When interstitial H at the Si core of the 30° Shockley partial in SiC (space group F-43m) (Burgers vector 1/6⟨112⟩, line along ⟨110⟩, glide plane (111), core structure: glide set, with its core atoms paired along the line, one defect per 12.3 Å of line) is calculated with HSE06 on r2SCAN geometries (remark: the same calculation in r2SCAN missed its lab check in Si), the binding energy to the dislocation (positive if they attract, Fermi level 0.77 eV above the valence band) is 1.42 eV and the binding energy to the dislocation (positive if they attract, Fermi level 2.23 eV above the valence band) is 0.46 eV. We ran DFT (r2SCAN) on N substituting for Si at an undissociated 60° dislocation in Si (elemental silicon) (space group Fd-3m, cubic) (Burgers vector 1/2⟨110⟩, line along ⟨110⟩, glide plane (111), core structure: glide set, with a 5/7 ring and its core atoms paired along the line, one defect per 15.4 Å of line) (remark: this method missed its lab check) and found that its binding energy to the dislocation (positive if they attract, Fermi level 0.21 eV above the valence band) is 2.14 eV and its binding energy to the dislocation (positive if they attract, Fermi level 0.34 eV above the valence band) is 2.14 eV. When Te_As at the As core of the vacancy-type Frank partial dislocation in GaAs (gallium monoarsenide) (space group F-43m, cubic) (Burgers vector 1/3⟨111⟩, line along ⟨110⟩, fault plane (111), lowest core structure found, one defect per 16.0 Å of line) is calculated with dielectric-dependent r2SCAN hybrid on r2SCAN geometries (remark: the same calculation in r2SCAN missed its lab check in Si; includes the potential of a charged line, which depends on the cell), the binding energy to the dislocation (positive if they attract, charge +1) is 0.65 eV.